Simulation summary

| Compound | Space group | Functional | Hole mass (harmonic mean over directions) [m_e] |
|---|---|---|---|
| HfO$_{6}$Pb$_{2}$Ti | R3m | DFT (PBEsol) | 0.621 |